DFT results

- Ti₄AlSi₇ (space group I-4m2): r2SCAN absorptive part of the interband relative permittivity at 3 eV 20, absorptive part of the interband relative permittivity at 5 eV 16
- Rh₅IrPt₂ (space group I4/mmm): r2SCAN absorptive part of the interband relative permittivity at 3 eV 15, absorptive part of the interband relative permittivity at 5 eV 4.0
- Hf4Rh5Pt (space group C2/m): r2SCAN absorptive part of the interband relative permittivity at 0.5 eV 58, absorptive part of the interband relative permittivity at 0.75 eV 42, absorptive part of the interband relative permittivity at 1 eV 36, absorptive part of the interband relative permittivity at 1.25 eV 33, absorptive part of the interband relative permittivity at 1.5 eV 27, absorptive part of the interband relative permittivity at 2 eV 22
- CaIrZnAl (space group C2/m): r2SCAN absorptive part of the interband relative permittivity at 3 eV 9.9, absorptive part of the interband relative permittivity at 5 eV 4.1
- Mg₂Rh₂Al (space group P4/mbm): r2SCAN absorptive part of the interband relative permittivity at 3 eV 15, absorptive part of the interband relative permittivity at 5 eV 7.7
- Ba₂Pd₅Cu₅ (space group Pmmm): r2SCAN absorptive part of the interband relative permittivity at 3 eV 12, absorptive part of the interband relative permittivity at 5 eV 5.0
- La₂Ir₄GaGe₃ (space group P-4m2): r2SCAN absorptive part of the interband relative permittivity at 3 eV 14, absorptive part of the interband relative permittivity at 5 eV 9.7
- La₂Rh₂Sn₃ (space group C2/m): r2SCAN absorptive part of the interband relative permittivity at 0.5 eV 55, absorptive part of the interband relative permittivity at 0.75 eV 44, absorptive part of the interband relative permittivity at 1 eV 33, absorptive part of the interband relative permittivity at 1.25 eV 25, absorptive part of the interband relative permittivity at 1.5 eV 19, absorptive part of the interband relative permittivity at 2 eV 20
- MgTa₂Rh₃ (space group P4/mmm): r2SCAN absorptive part of the interband relative permittivity at 3 eV 15, absorptive part of the interband relative permittivity at 5 eV 12
- LaPd2Sb2 (space group I4/mmm): r2SCAN absorptive part of the interband relative permittivity at 0.5 eV 22, absorptive part of the interband relative permittivity at 0.75 eV 42, absorptive part of the interband relative permittivity at 1 eV 31, absorptive part of the interband relative permittivity at 1.25 eV 21, absorptive part of the interband relative permittivity at 1.5 eV 16, absorptive part of the interband relative permittivity at 2 eV 16
- Y₂Ru (space group I4/mcm): r2SCAN absorptive part of the interband relative permittivity at 3 eV 15, absorptive part of the interband relative permittivity at 5 eV 4.8
- CoNiP (space group Pnma): r2SCAN absorptive part of the interband relative permittivity at 3 eV 13, absorptive part of the interband relative permittivity at 5 eV 7.4
- La8RuIn2 (space group C2/m): r2SCAN absorptive part of the interband relative permittivity at 3 eV 13, absorptive part of the interband relative permittivity at 5 eV 5.8
- SrPdGe2 (space group Cmcm): r2SCAN absorptive part of the interband relative permittivity at 3 eV 9.1, absorptive part of the interband relative permittivity at 5 eV 7.3
- Sc₂AuC (space group P6₃/mmc): r2SCAN absorptive part of the interband relative permittivity at 3 eV 12, absorptive part of the interband relative permittivity at 5 eV 4.8
- Ta₆NbAl (space group Cmmm): r2SCAN absorptive part of the interband relative permittivity at 3 eV 14, absorptive part of the interband relative permittivity at 5 eV 13